Simulation summary

According to PET-MAD-S 1.6 (machine-learned potential), Al2 As1 Sb1 in R3m, rhombohedral (under uniaxial strain of +2% in the [11-20] direction, other dimensions fixed) has a lowest optical phonon at the zone centre (negative if imaginary) of 63.16 cm⁻¹.
According to SevenNet-0 (machine-learned potential), Cd2 Mg2 Se3 Te1 in P3m1, trigonal (remark: without LO-TO splitting) has a top optical phonon of 283 cm⁻¹.
According to MACE-MPA-0 (machine-learned potential), Ge2 N3 Na1 in Cmc2_1, orthorhombic (uniaxial [010] strain of -1.5%) has a volume of 12.5 Å³ per atom.
According to CHGNet 0.3.0 (machine-learned potential), rhombohedral LaFeO3 (-4.5% equibiaxial strain in (0001)) has an energy relative to the unstrained cell of 42.26 meV/atom and a mean in-plane stress, positive in tension of -12.18 GPa.